Relaxed structures from a DFT study of the gas-phase ligand exchange Rh(CH2CHCH2)(CO)2 + GeH4 → RhH(CO)2 + GeH3CH2CHCH2

They can include metastable forms and fragments. Learned potentials proposed many of the starting structures.

An intermediate (5 C, 1 Ge, 9 H, 2 O and 1 Rh atoms, singlet), relaxed in ωB97X-D3(BJ):
18
pbc="F F F"
Rh -0.433 -0.064 0.174
C 0.687 -0.004 2.213
H 0.72 1.072 2.398
H 0.351 -0.628 3.045
C 1.442 -0.572 1.187
H 1.618 -1.652 1.202
C 1.707 0.151 -0.024
H 2.213 -0.383 -0.832
H 1.967 1.211 0.047
C -0.667 1.901 0.12
O -0.812 3.019 -0.011
C -2.231 -0.555 0.587
O -3.3 -0.887 0.79
Ge -0.693 -0.234 -2.228
H -0.774 1.16 -2.896
H -1.981 -0.982 -2.64
H 0.482 -0.968 -2.907
H -0.294 -1.585 -0.224
